Calculated properties

With transition-state theory on ωB97M-V//r²SCAN+rVV10, we obtain for the reaction O-H* + HfCl4 → O-HfCl3* + HCl on amorphous MoO3 with 4.1 OH per nm² (a model of molybdenum's native oxide) (1.46 nm² cell, gas at 10 Pa) (remark: not checked against measurements; one patch of a glass that a learned potential made) an Arrhenius-form activation energy for release of the gaseous product from the surface at 250 °C of 0.46 eV and a lg(k_des/s⁻¹) for gaseous product desorption, T = 250 °C of 11.1.

With transition-state theory on r²SCAN+rVV10, we obtain for the reaction [C4H9S]* + HfI4 → I* + [C4H9S]HfI3 at a full inhibitor layer of butanethiol (bound by BuSH + OH* → C4H9S* + H2O; 3.3 per nm²) on amorphous HfO2 film surface with an areal OH density of 6.7/nm² (at a gas pressure of 10 Pa, in a 1.19 nm² simulation cell) (remark: not checked against measurements; in the adsorbed product the ligand only bridges to the surface; one patch of a glass that a learned potential made; with estimated vibrations) an Arrhenius-form activation energy for release of the gaseous product from the surface at 250 °C of 0.89 eV, a log10 of the attempt frequency for desorption of the volatile product in s⁻¹ at 250 °C of 20.6 and a lg(k_des/s⁻¹) for gaseous product desorption, T = 250 °C of 12.0.

Calculations on the reaction O-H* + PCl3 → O-PCl2* + HCl on amorphous SiO2 film surface with an areal OH density of 4.1/nm² (at a gas pressure of 10 Pa, in a 1.45 nm² simulation cell) with transition-state theory on ωB97M-V//r²SCAN+rVV10 (remark: not checked against measurements; one patch of a glass that a learned potential made; the slab has a lower form) yield an Arrhenius-form activation energy for release of the gaseous product from the surface at 250 °C of 0.24 eV and a lg(k_des/s⁻¹) for gaseous product desorption, T = 250 °C of 12.9.

With transition-state theory on r²SCAN+rVV10, we obtain for the reaction O-H* + HfCp(OMe)3 → O-Hf(C5H5)(OMe)2* + MeOH (HfCp(OMe)3 = (cyclopentadienyl)trimethoxohafnium) on Cu2O(100) with a bridging OH density of 5.6 nm⁻², as a model of the native oxide on Cu (at a gas pressure of 10 Pa, in a 1.43 nm² simulation cell) (remark: not checked against measurements) an Arrhenius-form activation energy for release of the gaseous product from the surface at 250 °C of 0.57 eV, a log10 of the attempt frequency for desorption of the volatile product in s⁻¹ at 250 °C of 17.8 and a lg(k_des/s⁻¹) for gaseous product desorption, T = 250 °C of 12.4.

With transition-state theory on optB88-vdW//r²SCAN+rVV10, we obtain for the reaction N-H* + MoOF4 → N-MoOF3* + HF at a full inhibitor layer of acetylacetone (enol) (bound by Hacac + NH2* → C5H7O2* + NH3; 3.4 per nm²) on a-Si3N4 surface bearing 4.3 NH2 groups and 4.3 NH groups per nm² (at a gas pressure of 10 Pa, in a 1.16 nm² simulation cell) (remark: not checked against measurements; its edge-sharing tetrahedra may be unusually reactive; one patch of a glass that a learned potential made; the slab has a lower form; with estimated vibrations) an Arrhenius-form activation energy for release of the gaseous product from the surface at 400 °C of 0.18 eV and a lg(k_des/s⁻¹) for gaseous product desorption, T = 400 °C of 12.9.

Calculations on the reaction O-H* + SiMe2(nOct)(NMe2) → O-SiMe2(nOct)* + HNMe2 (SiMe2(nOct)(NMe2) = (dimethylamino)dimethyl(octyl)silane) on amorphous Al2O3 film surface with an areal OH density of 7.2/nm² (at a gas pressure of 10 Pa, in a 2.22 nm² simulation cell) with transition-state theory on optB88-vdW//r²SCAN+rVV10 (remark: not checked against measurements; one patch of a glass that a learned potential made; the slab has a lower form) yield an Arrhenius-form activation energy for release of the gaseous product from the surface at 250 °C of 0.50 eV and a lg(k_des/s⁻¹) for gaseous product desorption, T = 250 °C of 11.4.

Calculations on the reaction O-H* + Hf(MeCp)2Me(OMe) → O-Hf(MeCp)2(OMe)* + CH4 (Hf(MeCp)2Me(OMe) = methoxo(methyl)bis(methylcyclopentadienyl)hafnium) on amorphous Ta2O5 film surface with an areal OH density of 4.7/nm² (at a gas pressure of 10 Pa, in a 1.27 nm² simulation cell) with transition-state theory on ωB97M-V//r²SCAN+rVV10 (remark: not checked against measurements; one patch of a glass that a learned potential made; the slab has a lower form) yield an Arrhenius-form activation energy for release of the gaseous product from the surface at 250 °C of 0.12 eV and a lg(k_des/s⁻¹) for gaseous product desorption, T = 250 °C of 12.1.

With transition-state theory on optB88-vdW//r²SCAN+rVV10, we obtain for the reaction C2H5S* + H2O → EtSH + OH* at a full inhibitor layer of ethanethiol (bound by EtSH → C2H5S* + ½ H2; 6.1 per nm²) on bare (111) face of copper (at a gas pressure of 10 Pa, in a 1.48 nm² simulation cell) (remark: r2SCAN+rVV10 missed its lab check on layers' densities and losses) an Arrhenius-form activation energy for release of the gaseous product from the surface at 250 °C of 0.82 eV and a lg(k_des/s⁻¹) for gaseous product desorption, T = 250 °C of 9.5.

With transition-state theory on r²SCAN+rVV10, we obtain for the reaction O-H* + Hf(NMe2)4 → O-Hf(NMe2)3* + HNMe2 (Hf(NMe2)4 = tetrakis(dimethylamido)hafnium) at a full inhibitor layer of butanethiol (bound by BuSH + OH* → C4H9S* + H2O; 2.7 per nm²), less one molecule per cell, on amorphous TiO2 film surface with an areal OH density of 4.1/nm² (at a gas pressure of 10 Pa, in a 1.46 nm² simulation cell) (remark: not checked against measurements; one patch of a glass that a learned potential made; with estimated vibrations) an Arrhenius-form activation energy for release of the gaseous product from the surface at 250 °C of 0.67 eV, a log10 of the attempt frequency for desorption of the volatile product in s⁻¹ at 250 °C of 18.0 and a lg(k_des/s⁻¹) for gaseous product desorption, T = 250 °C of 11.6.